Computed values

When the (100) facet of monoclinic AlCu in #12 (outer planes as cut: Al/Cu/Cu/Al at depths of 0.0/0.9/1.0/1.9 Å, axes: 12.1 × 4.1 × 6.9 Å) is calculated with RPBE//rev-vdW-DF2 (remark: not checked against measurements), the E_surf is 1.37 J m-2.

When Al (Fm-3m) is measured, the mean surface energy is 1.14 J/m² (in ultra high vacuum or helium). When the (301) facet of cubic Al in #225 (non-reconstructed, misoriented from the (100) plane) is calculated with DFT-PBEsol (remark: not checked against measurements), the E_surf is 1.19 J m-2.